{"compound": "BaSrAg₂P₂", "space_group": "P3̄m1, No. 164", "system": "neutral Baᵢ center, 24 atoms/cell", "method": "r²SCAN", "greatest distance moved by any host atom [angstrom]": 0.994}
{"compound": "(110) Fe₃Pd₅ surface", "space_group": "P4/mmm, No. 123", "system": "9.6 Å thin film", "method": "r²SCAN", "electron work function [eV]": 4.63}